| Compound | Space group | Theory | Result |
|---|---|---|---|
| Tm2CuSb4 | P-4m2, #115 | r2SCAN | density 8.59 g/cm³; energy above competing phases 27 meV/atom; states at Fermi level 0.34 per eV per atom |
| Ta2Ni2Ru | I4/mmm | r2SCAN | density 13.77 g/cm³; cohesive energy 6.65 eV/atom; states at Fermi level 0.65 per eV per atom |